Computed values

compound & symmetry & system & functional & theoretical bandgap energy [eV] \\
\hline
Ge3HfF10 & Pmmm & - & BLYP & 2.77 \\
CdLiPO4 & I-4, #82 & under biaxial strain of -0.8% in the (110) plane & PBE+D3(BJ) & 3.17 \\
SnSi3CGe3 & Cm, #8 & under biaxial strain of -0.75% in the (001) plane & HSE06@PBE & 0.51 \\
Al7As3PSb3 & P1, #1 & - & HSE06+D3(BJ) & 1.88 \\